{"compound": "Ag5In2", "space_group": "Cccm", "method": "HSE", "near-Fermi-level density of states (DOS, window half-width ≈ 0.4 eV) [states/eV per atom]": 0.275}
{"compound": "BaHIS", "space_group": "P6_3mc", "method": "GGA-PBEsol", "electron band mass [mₑ]": 0.72}
{"compound": "VW3", "space_group": "Immm", "system": "-2.4% biaxial strain in the (010) plane", "method": "r²SCAN", "d_max from V to its first coordination shell [Å]": 2.731, "(010) out-of-plane strain [%]": 2.327}
{"compound": "Pd5Pt", "space_group": "P-62m", "method": "DFT-LDA", "near-Fermi-level density of states (DOS, window half-width ≈ 0.2 eV) [states/eV per atom]": 2.266}